Calculated properties

Compound & Symmetry & System & Method & Remark & Formation energy [eV] \\
\hline
Ge1 La1 Zr1 & No. 129 & neutral germanium-site vacancy (VGe), 24-atom supercell, referenced to the pure elements & PBEsol & - & 3.26 \\
Heusler ZrAu$_2$In & No. 225 & neutral oxygen in an interstitial position (O$_{i}$), 32-atom supercell, referenced to the pure elements & PBEsol & - & -1.01 \\
In2 P1 Sb1 & No. 156 & neutral antimony-site vacancy (VSb) (site 1 of 3), 36-atom supercell, referenced to the pure elements & PBEsol+D3(BJ) & doubtful: it includes the strain energy of another functional's geometry & 2.03 \\
K2 Li2 S1 Se1 & No. 99 & neutral sulfur on the selenium site (SSe), 24-atom supercell, referenced to the pure elements & r2SCAN & - & -0.10 \\
Ga2 O7 Ti2 & No. 14 & neutral titanium-site vacancy (VTi), 44-atom supercell, referenced to the pure elements & MACE-MPA-0 (machine-learned potential) & - & 12.17 \\
Pt3 Te8 & No. 148 & neutral tellurium-site vacancy (VTe) (2-fold site), in the tellurium-rich limit, using a cell of 33 atoms & optB88-vdW & doubtful: it includes the strain energy of another functional's geometry & 1.39 \\
Ge2 Sn1 & No. 25 & neutral germanium-site vacancy (VGe) (site 4 of 8), in the tin-rich limit, using a cell of 24 atoms & SevenNet-l3i5 (machine-learned potential) & - & 1.49 \\
Mg4Ni5Sn6 & Cm & neutral Mg vacancy (site 4 of 4), 45-atom cell, from the pure elements & BEEF-vdW & doubtful: it includes the strain energy of another functional's geometry & 1.65 \\
Bi3Se3O & P63/m & neutral Bi vacancy, 28-atom cell, from the pure elements & r2SCAN & doubtful & -0.32 \\
Nb1 Ta1 W14 & No. 65 & neutral tungsten-site vacancy (VW) (site 3 of 6), 32-atom supercell, referenced to the pure elements & r2SCAN+SOC & doubtful: it includes the strain energy of another functional's geometry & 3.82 \\
Al3 Au1 La3 & No. 12 & neutral gold on the aluminum site (AuAl) (next to 2 Al), 42-atom supercell, referenced to the pure elements & MACE-MPA-0 (machine-learned potential) & - & -0.76 \\
In5GaAs3Sb3 & Cm & neutral As vacancy (site 1 of 3), 36-atom cell, from the pure elements & PBEsol & doubtful & 1.87 \\
Zr3RhNiAuZn3 & P3 & neutral Au-on-Zr antisite, 27-atom cell, from the pure elements & r2SCAN & - & 1.65 \\
Mo1 Pt14 V1 & No. 123 & neutral vanadium on the platinum site (site 5 of 5), 32-atom supercell, referenced to the pure elements & r2SCAN & - & -1.48 \\
HfVPd3Te10 & P1 & neutral Te vacancy (site 7 of 10), 30-atom cell, from the pure elements & LDA & doubtful: it includes the strain energy of another functional's geometry & 1.86 \\
Co1 Ir3 Si2 & No. 26 & neutral cobalt on the iridium site (CoIr) (next to 8 Ir and 5 Si), 24-atom supercell, referenced to the pure elements & LDA & doubtful: it includes the strain energy of another functional's geometry & 0.19 \\